HfO2 (space group Pca2_1, orthorhombic), tantalum incorporated on the hafnium sublattice paired with magnesium incorporated on the hafnium sublattice, charge 0, spin 1/2, about C1 symmetry, nucleus: Hf with 7 O at 2.01 to 2.24 Å, 2.24 Å from the atom with the most spin / DD-PBE0 on HSE06 geometries (remark: this charge is never the stable one; the electron may be partly the host's own) / site spin magnetisation (Voronoi-cell integration): -0.012 electrons
AlN, hafnium incorporated on the aluminum sublattice paired with calcium incorporated on the aluminum sublattice, charge +1, spin 1/2, about C1 symmetry, nucleus: Ca with 5 N at 2.16 to 2.76 Å, part of the defect, 2.19 Å from the atom with the most spin / HSE06 / site spin magnetisation (Voronoi-cell integration): 0.048 electrons / integrated s spin density inside the atomic PAW sphere: 0.005 electrons / l = 1 component of the spin population in the atom's PAW sphere: 0.015 electrons / d-orbital spin population in the atom's PAW sphere: 0.031 electrons
alpha-quartz GeO2 (space group P3_121, trigonal), hydrogen at an interstitial site paired with hafnium incorporated on the germanium sublattice, charge 0, spin 1/2, about C1 symmetry, nucleus: Hf with 4 O at 1.91 to 2.02 Å, part of the defect, 3.07 Å from the atom with the most spin / DD-PBE0 on HSE06 geometries (remark: this charge is never the stable one) / site spin magnetisation (Voronoi-cell integration): 0.058 electrons
β-Si3N4 (space group P63/m), Pb on Si's site, charge -1, spin 1/2, about Cs symmetry, nucleus: Si with 4 N at 1.66 to 1.77 Å, 3.08 Å from the atom with the most spin, mean of 2 alike / HSE06 (remark: this charge is never the stable one) / site spin magnetisation (Voronoi-cell integration): 0.006 electrons / integrated s spin density inside the atomic PAW sphere: -0.001 electrons / l = 1 component of the spin population in the atom's PAW sphere: 0.001 electrons / d-orbital spin population in the atom's PAW sphere: 0.002 electrons
hafnon (HfSiO4), yttrium incorporated on the hafnium sublattice paired with titanium incorporated on the hafnium sublattice, charge 0, spin 1/2, about C1 symmetry, nucleus: Si with 4 O at 1.58 to 1.67 Å, 1.67 Å from the atom with the most spin / HSE06 / site spin magnetisation (Voronoi-cell integration): -0.004 electrons / integrated s spin density inside the atomic PAW sphere: -0.002 electrons / l = 1 component of the spin population in the atom's PAW sphere: -0.005 electrons / d-orbital spin population in the atom's PAW sphere: 0.001 electrons
GaP, hydrogen at an interstitial site paired with oxygen incorporated on the phosphorus sublattice, charge +1, spin 1/2, about Cs symmetry, nucleus: P with 4 Ga at 2.34 to 2.36 Å, 2.34 Å from the atom with the most spin / PBEsol on HSE06 geometries (remark: this charge is never the stable one) / site spin magnetisation (Voronoi-cell integration): 0.042 electrons
C (space group Fd-3m, cubic), germanium-vacancy complex, charge +1, spin 1/2, about C2h symmetry, nucleus: C with 3 C at 1.51 to 1.52 Å and 1 Ge at 2.04 Å, 2.76 Å from the atom with the most spin, mean of 4 alike / r²SCAN on HSE06 geometries / site spin magnetisation (Voronoi-cell integration): 0.070 electrons
hexagonal La2O3, lanthanum vacancy paired with silicon incorporated on the lanthanum sublattice, charge -1, spin 1/2, about C1 symmetry, nucleus: La with 7 O at 2.35 to 2.99 Å, 4.15 Å from the atom with the most spin / r²SCAN on HSE06 geometries (remark: this charge is never the stable one) / site spin magnetisation (Voronoi-cell integration): 0.001 electrons